First-principles data

GaIn2AlTeSeS2 in Pm was studied in LDA (remark: doubtful: the cell and its end members may not have kept one structure), where its ΔH_mix relative to In3GaTeSeS2 (Pm) and Al3GaTeSeS2 (Pm) equals 6.009 meV/atom.